crystal & symmetry & system & theory & remark & result \\
\hline
clean Ir(111) & - & N atom (bonded to C and Ta, and to Ir of the surface) of intact adsorbed Ta(NtBu)(NEt2)3, areal coverage of 0.63 per square nanometer & r2SCAN ΔSCF on r2SCAN+rVV10 geometries & not checked against measurements & core-level N 1s binding-energy shift (relative to N bonded to C and Ta in gaseous Ta(NtBu)(NEt2)3, after adding the adsorbate-free surface's work function) 0.83 eV; initial-state part of the N 1s shift (relative to N bonded to C and Ta in gaseous Ta(NtBu)(NEt2)3, after adding the adsorbate-free surface's work function) 3.18 eV; final-state (screening) part of the N 1s shift (relative to N bonded to C and Ta in gaseous Ta(NtBu)(NEt2)3, after adding the adsorbate-free surface's work function) -2.35 eV \\
(111)-oriented bixbyite Y2O3 with a hydroxylated surface (bridging OH: 3.1 nm⁻²) & - & band of the antisymmetric deformation of CH3 bonded to Si (6 modes per cell) at the reacting site after the step O-H* + SiMe3(NMe2) → O-SiMe3* + HNMe2, simulation cell of 1.9 nm² & r2SCAN+rVV10 & not checked against measurements; the product may have lower forms & absolute IR intensity A per cell (E-field perpendicular to the surface) 7.7 km/mol \\
GaN & - & sulfur substituting for nitrogen, charge +1, C3v symmetry, local vibrational mode: the highest of 2, in a phonon gap & PBEsol at r2SCAN's lattice & its lab check passed, but had no case like this & harmonic wavenumber ν̃ 393 cm^-1 \\
P at the coincidence interface of Ru(0001) with two sheets of graphene & - & 1 solute per 0.82 nm², 13:16 surface-cell coincidence, twist 13.9°, graphene strain -1% and -1% & RPBE+D4 & not checked against measurements; an idealized interface, with no sites tried inside the graphene; its dispersion energy is unsure; its electronic state is unsure & segregation energy at the most stable site, relative to a substitutional site in bulk Ru (negative = favorable segregation) -1.71 eV \\
the reaction Co(tmeda)Cl2* → CoCl2* + tmeda* on Si-terminated CoSi2(111) precovered with 6.1 I per nm² & - & 1.49 nm² cell, tmeda: tetramethylethylenediamine & optB88-vdW//rev-vdW-DF2 & the same calculation in rev-vdW-DF2 missed its lab check on clean surfaces' barriers; an adsorbed state may be short-lived; the layer rearranges into a higher form than its reference, and a lower one may exist; the search may have missed a lower arrangement of the layer; getting through the layer probably has a higher barrier & activation barrier relative to the adsorbed reactant 0.58 eV \\
near-interface Ge2O≡Ge• center with added Cl in GeO2/Ge(001) & - & in the germanium, 0.8 Å away from interface 1 & r²SCAN & one site in one model; the site was built around H, so may be tight; a lower structure may be missing; not checked against measurements & chlorine binding energy (positive when bound, relative to the free atom) for a charge-conserving reaction at q = 0 2.84 eV; E_bind (isolated Cl atom reference, E_F = E_VBM(Ge), > 0 if bound) 2.84 eV; chlorine binding energy referenced to the free atom for a Fermi level in the middle of the germanium band gap (positive when bound) 2.75 eV; energy gained on binding a free chlorine atom when the Fermi level lies at the conduction band minimum of germanium 2.62 eV \\
interstitial O near the interface of amorphous Al2O3 on amorphous InGaZnO4 & - & 1.5 Å into the amorphous InGaZnO4 from interface 2, bonded to 1 In + 2 O at charge +2, bonded to 1 Al + 1 Ga + 1 In + 1 Zn at charge -2 & HISS & one site in one model; shallow levels aren't counted; includes a wider rearrangement of the stack; its depth differs with its charge & stable charge state at the VBM of amorphous InGaZnO4 2 e; thermodynamically stable charge state for E_F at the a-InGaZnO4 CBM -2 e \\
clean (110) facet of RuAl & - & ordered monolayer of the thiol C6H6S (R-SH → RS* + ½ H2, R = phenyl), coverage 3.19 molecules nm⁻², 2 per surface cell & rev-vdW-DF2 & this kind of calculation missed its lab check; r2SCAN+rVV10's magnetism here may be an artefact; such changes were mostly too negative; a ring has leant over, and binds through its carbons & work function shift relative to the uncoated surface -1.27 eV \\
cubic BAs & F-43m & silver substituting for boron & G₀W₀@r2SCAN + r2SCAN relaxation energies & less sure for a partly filled d or f shell; not converged with the cell's size; not checked against measurements & (0/-) defect level above the top of the valence band 0.97 eV \\
clean Ru(0001) & - & gain peak (mostly the C-O stretch of O bonded to C and Ru) in the infrared difference spectrum (after less before, reacting groups only, field normal to the surface, 20 cm-1 line width) of the step Cu(acac)2 → Cu(acac)* + acac*, simulation cell of 1.0 nm² & r2SCAN+rVV10 & such values missed their lab check in r2SCAN+rVV10; the product may have lower forms & band position (harmonic approximation) 1292 cm^-1 \\
a-GaZnO (Ga:Zn = 5:1) & - & O atom (bonded to 3 Ga; 3.36 Å from the defect) at interstitial H (charge -1; as a hydroxyl; nearest metals Ga at 2.4 Å, Ga at 2.5 Å, Ga at 2.5 Å, Ga at 2.7 Å and Ga at 2.9 Å) & HSE06 on r2SCAN geometries & such values missed their lab check; a learned potential made the glass; metals trap two of the electrons; includes a lasting rearrangement of the glass & ¹⁷O NMR quadrupolar coupling parameter C_Q 5.51 MHz \\
zinc-blende SiGe & - & zinc substituting for silicon, an ordered alloy, charge -1, spin 1/2, about Cs symmetry, nucleus: Zn with 4 Ge at 2.38 to 2.50 Å, part of the defect, 2.5 Å from the atom with the most spin & PBEsol on HSE06 geometries & probably depends on the cell's size & zinc-67 nuclear quadrupole coupling constant (NQCC) 18.1 MHz; atomic spin population (Voronoi partitioning) 0.060 electrons \\